DFT results

compound & space group & method & mean electron mass [electron masses] \\
\hline
monoclinic CuAuI$_{2}$ & Pm & r²SCAN+rVV10 & 0.26 \\
monoclinic Rb$_{2}$Sr$_{2}$NpO$_{6}$ & C2/m & r2SCAN meta-GGA & 26.00 \\